Computed values

- Zn3RhMg2 [R-3m]: r2SCAN meta-GGA per-atom electron population of the occupied Rh(4d) states 8.9, normalized first moment of the occupied Rh 4d projected density of states about EF -2.38 eV, per-atom electron population of the occupied Zn(3d) states 10, normalized first moment of the occupied Zn 3d projected density of states about EF -7.57 eV
- Cu2ZrMg [P6_3/mmc]: r2SCAN meta-GGA EFG tensor eigenvalue Vzz for Mg 2.51 ×10²¹ V/m², η of the EFG at Mg 0.00, abs(CQ) for Mg 12.1 MHz, highest NQR transition frequency for Mg 3.62 MHz, EFG tensor eigenvalue Vzz for Zr -4.12 ×10²¹ V/m², η of the EFG at Zr 0.00
- AlPt4Sr2Si3 [P-4m2]: r2SCAN meta-GGA 400–700 nm absorption cross section per volume of a sphere in water in the small-particle limit 28 μm²/μm³, 700–1350 nm absorption cross section per volume of a sphere in water in the small-particle limit 5.5 μm²/μm³
- PtNi2CoSc4 [R-3m]: r2SCAN meta-GGA logarithmic derivative of the magnetic moment with respect to volume 2.03, inverse volume compressibility 117 GPa